PBEsol on HSE06 bands + SOC gives MgZnSe2 (R3m) (remark: doubtful) an isotropically averaged electron mobility μ_e at 300 K of 470.7 cm2/V·s, a basal-plane component of the electron mobility tensor at 300 K of 491.0 cm2/V·s, an electron mobility along the c axis at 300 K of 430.1 cm2/V·s, an average electron mobility μ_e parallel to the strain plane at 300 K of 491.0 cm2/V·s, a cross-plane electron mobility (normal to the strained plane, 300 K) of 430.1 cm2/V·s and a directionally averaged hole mobility at 300 K of 33.13 cm2/V·s.
PBEsol on HSE06 bands + SOC predicts that LiBiS₂ (No. 166) (-0.75% biaxial strain in the (0001) plane) has an isotropically averaged electron mobility μ_e at 300 K of 71.69 cm2/V·s, an average electron mobility μ_e parallel to the strain plane at 300 K of 95.50 cm2/V·s, a cross-plane electron mobility (normal to the strained plane, 300 K) of 24.07 cm2/V·s, a directionally averaged hole mobility at 300 K of 24.73 cm2/V·s, a μ_p (∥ strained plane, avg., 300 K) of 18.63 cm2/V·s and a μ_h,⊥ (⊥ to strained plane, T = 300 K) of 36.93 cm2/V·s.
PBEsol on HSE06 bands + SOC predicts that CdZnTe₂ (No. 156) has an isotropically averaged electron mobility μ_e at 300 K of 1080 cm2/V·s, a basal-plane component of the electron mobility tensor at 300 K of 1068 cm2/V·s, an electron mobility along the c axis at 300 K of 1104 cm2/V·s, a directionally averaged hole mobility at 300 K of 145.7 cm2/V·s, a μ_h in the basal plane at 300 K of 184.8 cm2/V·s and a mobility of holes in the c direction at 300 K of 67.61 cm2/V·s.
PBEsol on HSE06 bands + SOC predicts that ZrRuAl₂ (No. 216) has an isotropically averaged electron mobility μ_e at 300 K of 205.2 cm2/V·s and a directionally averaged hole mobility at 300 K of 169.2 cm2/V·s.
PBEsol on HSE06 bands + SOC gives ZnGeO₃ (No. 38) (+3% uniaxial strain along [010]) an isotropically averaged electron mobility μ_e at 300 K of 137.2 cm2/V·s, an electron mobility parallel to the applied stress at 300 K of 132.4 cm2/V·s and a mean electron mobility transverse to the applied stress at 300 K of 139.5 cm2/V·s.
PBEsol on HSE06 bands + SOC predicts that GaAlPAs (No. 160) has an isotropically averaged electron mobility μ_e at 300 K of 386.1 cm2/V·s, a basal-plane component of the electron mobility tensor at 300 K of 332.9 cm2/V·s, an electron mobility along the c axis at 300 K of 492.5 cm2/V·s, an electron mobility parallel to the applied stress at 300 K of 492.5 cm2/V·s, a mean electron mobility transverse to the applied stress at 300 K of 332.9 cm2/V·s and a directionally averaged hole mobility at 300 K of 230.5 cm2/V·s.
PBEsol on HSE06 bands + SOC predicts that CsScSeTe (No. 160) has an isotropically averaged electron mobility μ_e at 300 K of 37.02 cm2/V·s, a basal-plane component of the electron mobility tensor at 300 K of 40.67 cm2/V·s, an electron mobility along the c axis at 300 K of 29.71 cm2/V·s, a directionally averaged hole mobility at 300 K of 49.65 cm2/V·s, a μ_h in the basal plane at 300 K of 70.14 cm2/V·s and a mobility of holes in the c direction at 300 K of 8.692 cm2/V·s.
PBEsol on HSE06 bands + SOC predicts that ScZnAlO4 (R3m) (+2.4% uniaxial strain along [0001]) has an isotropically averaged electron mobility μ_e at 300 K of 163.5 cm2/V·s, an electron mobility parallel to the applied stress at 300 K of 144.8 cm2/V·s and a mean electron mobility transverse to the applied stress at 300 K of 172.9 cm2/V·s.
PBEsol on HSE06 bands + SOC gives GeS₂ (No. 137) an isotropically averaged electron mobility μ_e at 300 K of 296.2 cm2/V·s, a basal-plane component of the electron mobility tensor at 300 K of 288.1 cm2/V·s, an electron mobility along the c axis at 300 K of 312.4 cm2/V·s, a directionally averaged hole mobility at 300 K of 10.21 cm2/V·s, a μ_h in the basal plane at 300 K of 15.27 cm2/V·s and a mobility of holes in the c direction at 300 K of 0.108 cm2/V·s.
PBEsol on HSE06 bands + SOC gives Mg₂PH (No. 166) an isotropically averaged electron mobility μ_e at 300 K of 125.2 cm2/V·s, a basal-plane component of the electron mobility tensor at 300 K of 131.3 cm2/V·s, an electron mobility along the c axis at 300 K of 113.0 cm2/V·s, a directionally averaged hole mobility at 300 K of 24.52 cm2/V·s, a μ_h in the basal plane at 300 K of 36.76 cm2/V·s and a mobility of holes in the c direction at 300 K of 0.036 cm2/V·s.
PBEsol on HSE06 bands + SOC gives CsAlSbH (No. 160) an isotropically averaged electron mobility μ_e at 300 K of 108.9 cm2/V·s, a basal-plane component of the electron mobility tensor at 300 K of 152.5 cm2/V·s, an electron mobility along the c axis at 300 K of 21.62 cm2/V·s, a directionally averaged hole mobility at 300 K of 88.64 cm2/V·s, a μ_h in the basal plane at 300 K of 132.7 cm2/V·s and a mobility of holes in the c direction at 300 K of 0.550 cm2/V·s.
PBEsol on HSE06 bands + SOC predicts that HfSiC₂ (No. 186) has an isotropically averaged electron mobility μ_e at 300 K of 260.6 cm2/V·s, a basal-plane component of the electron mobility tensor at 300 K of 382.1 cm2/V·s, an electron mobility along the c axis at 300 K of 17.44 cm2/V·s, a directionally averaged hole mobility at 300 K of 179.4 cm2/V·s, a μ_h in the basal plane at 300 K of 241.5 cm2/V·s and a mobility of holes in the c direction at 300 K of 55.27 cm2/V·s.
PBEsol on HSE06 bands + SOC gives AlN (No. 216) (+3% uniaxial strain along [001]) an isotropically averaged electron mobility μ_e at 300 K of 711.0 cm2/V·s, an electron mobility parallel to the applied stress at 300 K of 789.0 cm2/V·s, a mean electron mobility transverse to the applied stress at 300 K of 671.9 cm2/V·s, a directionally averaged hole mobility at 300 K of 44.61 cm2/V·s, a 300 K mobility of holes in the loading direction of 29.90 cm2/V·s and an average μ_h normal to the stress axis at 300 K of 51.96 cm2/V·s. When unstrained AlN (P63mc) is measured, the electron mobility is 426 cm²/(V s). When unstrained AlN (wurtzite, P63mc) is measured, the hole mobility is 14 cm²/(V s) (highest value).
PBEsol on HSE06 bands + SOC gives AlBN2 (Pmn21) an isotropically averaged electron mobility μ_e at 300 K of 173.6 cm2/V·s, an average electron mobility μ_e parallel to the strain plane at 300 K of 177.2 cm2/V·s, a cross-plane electron mobility (normal to the strained plane, 300 K) of 166.4 cm2/V·s, a directionally averaged hole mobility at 300 K of 54.67 cm2/V·s, a μ_p (∥ strained plane, avg., 300 K) of 25.00 cm2/V·s and a μ_h,⊥ (⊥ to strained plane, T = 300 K) of 114.0 cm2/V·s.
PBEsol on HSE06 bands + SOC gives MgZnS2 (P3m1) an isotropically averaged electron mobility μ_e at 300 K of 283.7 cm2/V·s, a basal-plane component of the electron mobility tensor at 300 K of 298.4 cm2/V·s, an electron mobility along the c axis at 300 K of 254.4 cm2/V·s, an average electron mobility μ_e parallel to the strain plane at 300 K of 298.4 cm2/V·s, a cross-plane electron mobility (normal to the strained plane, 300 K) of 254.4 cm2/V·s and a directionally averaged hole mobility at 300 K of 18.29 cm2/V·s.
PBEsol on HSE06 bands + SOC gives MoN₂ (No. 187) (at 8 GPa) an isotropically averaged electron mobility μ_e at 300 K of 847.5 cm2/V·s, a basal-plane component of the electron mobility tensor at 300 K of 986.0 cm2/V·s, an electron mobility along the c axis at 300 K of 570.5 cm2/V·s, a directionally averaged hole mobility at 300 K of 3224 cm2/V·s, a μ_h in the basal plane at 300 K of 2100 cm2/V·s and a mobility of holes in the c direction at 300 K of 5470 cm2/V·s.